Calculated properties

1. In4GaSb2As3 (space group #8), +0.5% (100) biaxial strain: HSE06 hybrid DFT computed direct band gap 0.174 eV